We ran rev-vdW-DF2 on a 2D sheet of Re₂S₄Se₂V (+4% biaxial strain in its plane) (remark: doubtful) and found that its WF is 4.4 eV.